compound, symmetry, system, method, remark, result
rhombohedral Bi, R-3m, "(0001) surface, 11.6 Å film", DFT-PBEsol, doubtful, DOS within ~0.2 eV of EF 0.105 states/eV per atom
HfNbO₄(001), P2₁/c, 8.0 Å thick, DFT-PBE, -, DOS within ~0.2 eV of EF 0.627 states/eV per atom
nickel trialuminide (NiAl₃), C2/m, -, DFT (LDA), -, DOS within ~0.2 eV of EF 0.449 states/eV per atom; ⟨vF⟩ 6.599 10⁵ m/s
WC-type tantalum(III) nitride(112̄0), -, 4.4 Å thick, DFT-PBE, -, DOS within ~0.2 eV of EF 1.057 states/eV per atom
RhCo, R3̄m, -, DFT-r2SCAN, -, DOS within ~0.2 eV of EF 1.038 states/eV per atom; ⟨vF⟩ 4.169 10⁵ m/s; DOS spin polarization near EF -62.86 %; maximum local spin moment 2.206 μB
MgAg₂, -, "thin (001)-oriented layer, ~10 Å thick ({0001} of the parent hexagonal lattice), outermost Ag replaced by Al", DFT-PBE, -, DOS within ~0.2 eV of EF 0.289 states/eV per atom
Fe₃CoPdNi(010), Amm2, 5.5 Å thick, AM05, doubtful, DOS within ~0.2 eV of EF 1.146 states/eV per atom; DOS spin polarization near EF -62.48 %
rock-salt TiC, Fm-3m, -, DFT-PBE, -, DOS within ~0.2 eV of EF 0.148 states/eV per atom
delta-titanium(II) hydride(110), Fm3̄m, 10.9 Å thick, DFT-PBE, -, DOS within ~0.2 eV of EF 0.548 states/eV per atom
NaZn₂Ga₂(100), I4/mmm, 4.0 Å thick, DFT-PBEsol, -, DOS within ~0.2 eV of EF 0.424 states/eV per atom
NiAs-type nickel monoantimonide(101̄0), -, 13.6 Å thick, DFT-PBEsol, -, DOS within ~0.2 eV of EF 0.598 states/eV per atom
Au₃Zn, Pm3̄m, -, PBEsol+SOC, -, DOS within ~0.2 eV of EF 0.333 states/eV per atom; ⟨vF⟩ 9.322 10⁵ m/s
RuRhAl₂(110), P4/mmm, 10.5 Å thick, PW91, -, DOS within ~0.2 eV of EF 0.581 states/eV per atom
HfMoCN(112̄0), P3m1, 8.8 Å thick, DFT (LDA), -, DOS within ~0.2 eV of EF 0.575 states/eV per atom
cobalt monoselenide (CoSe), P4/nmm, -, PBE+D3(BJ), "doubtful: the average over energy may be far from the value at the Fermi level itself, and can even change the other way", DOS within ~0.2 eV of EF 1.145 states/eV per atom
HfZr2Ti3N6, C2/m, "(100) surface, 4.7 Å film", DFT-PBEsol, -, DOS within ~0.2 eV of EF 0.666 states/eV per atom